Fe2O9Tb4 [P2_1/c] was studied in r2SCAN meta-GGA, where its formation energy equals -3.13 eV/atom.